Computed values

Within PBEsol+SOC, trigonal Mo₂Se₈TaV (#156) is found to have a magnetization M of 0.08 μB/atom.

Within GGA-PBEsol, orthorhombic AlO₃Ti (#62) (uniaxially strained by +3% along [010], zero transverse strain) is found to have a magnetization M of 0.20 μB/atom.